With HISS, we obtain for rhodium-site gold (Au_Rh) in La2Rh3Ni (R-3m, no. 166) (substituted fraction x = 1/12) a DOS within ~0.4 eV of E_F of 0.482 states/eV per atom. With r2SCAN+SOC, we obtain for Sn substituting for Ga (10-fold site) in Sr2Ga3 (Fdd2) (1 in 18) a DOS within ~0.4 eV of E_F of 0.456 states/eV per atom.